DFT results

## HfZn2Ga2 [Cmcm], (001) surface, 7.7 Å film
r²SCAN+rVV10+SOC results
density of states within about 0.2 eV of the Fermi level: 0.444 states/eV per atom

## TiTe4 [P4/mcc, tetragonal]
DFT-LDA results
density of states within about 0.2 eV of the Fermi level: 0.375 states/eV per atom

## ZnCuPtTa [F-43m, cubic]
GGA-PBEsol results
density of states within about 0.2 eV of the Fermi level: 0.332 states/eV per atom
mean Fermi velocity: 2.931 10⁵ m/s
shear modulus (Hill average): 26.92 GPa
Young's modulus (Hill average): 77.43 GPa
elastic constant C11: 208.9 GPa
elastic constant C12: 208.1 GPa

## Au [Im-3m]
OFR2 results
density of states within about 0.2 eV of the Fermi level: 0.283 states/eV per atom
mean Fermi velocity: 13.99 10⁵ m/s

## Ga2AuPdCa, (100)-oriented slab, about 8 Å thick (on the ordered crystal's own axes), with Cd for the outermost Au
WC results
density of states within about 0.2 eV of the Fermi level: 0.558 states/eV per atom

## (0001)-oriented Pd3S2 surface [R32, rhombohedral], 10.3 Å film
TASK results
density of states within about 0.2 eV of the Fermi level: 0.489 states/eV per atom

## (010)-oriented Hf2Y2N3 surface [C2/m, monoclinic], 6.7 Å film
GGA-PBEsol results
density of states within about 0.2 eV of the Fermi level: 0.500 states/eV per atom

## W2CoPt [I4/mmm], (100) surface, 9.4 Å film
r²SCAN results
density of states within about 0.2 eV of the Fermi level: 0.878 states/eV per atom

## (001)-oriented PtScMg surface [Pnma, orthorhombic], 8.3 Å film
r²SCAN+SOC results
density of states within about 0.2 eV of the Fermi level: 0.640 states/eV per atom

## La3FeC3 [Cmcm], (001) surface, 10.9 Å film
r²SCAN results
density of states within about 0.2 eV of the Fermi level: 0.528 states/eV per atom
spin polarisation near the Fermi level: 4.18 %
largest spin moment on one atom: 1.516 μB

## (101)-oriented GaTi5Sb2 surface [I4/mcm, tetragonal], 11.5 Å film
GGA-PBEsol results
density of states within about 0.2 eV of the Fermi level: 1.130 states/eV per atom

## (100)-oriented Cu2NiMn surface [I4/mmm, tetragonal], 7.0 Å film
DFT-LDA results
density of states within about 0.2 eV of the Fermi level: 0.681 states/eV per atom
spin polarisation near the Fermi level: -30.86 %
largest spin moment on one atom: 3.633 μB